Task: estimate the PBEsol result for the (11-20) surface of Sc4PtCu2Al [R-3m] (9.2 Å film).
Answer: density of states within about 0.2 eV of the Fermi level 0.769 states/eV per atom

Q: What does optPBE-vdW give for the (11-20) surface of MgHgI2 [R-3m] (10.2 Å film) (remark: doubtful: it includes the strain energy of another functional's geometry)?
A: The surface energy is 0.19 J/m².